Simulation summary

Compound & Space group & Case & Method & Remark & Isotropic ²⁷Al HFCC [MHz] & b(²⁷Al) = (A$_{∥}$ − A$_{iso}$)/2 [MHz] \\
\hline
α-Al$_{2}$O$_{3}$ & R$\bar{3}$c & $\mathrm{Cu_{i}}$–$\mathrm{Ca_{Al}}$ complex, charge -1, spin 1/2, about C3 symmetry, nucleus: Al with 3 O at 1.78 Å and 1 Cu at 2.14 Å, with the most spin & r2SCAN on HSE06 geometries & this charge is never the stable one; the isotropic part lacks core polarization & 1079 & 34.1 \\
wurtzite AlN & P6$_{3}$mc & point defect $\mathrm{Mo_{Al}}$, charge -1, spin 2, about C1 symmetry, nucleus: Al with 4 N at 1.82 to 1.91 Å, 3.11 Å from the atom with the most spin & PBEsol on HSE06 geometries & the isotropic part lacks core polarization & 8.51 & -0.62 \\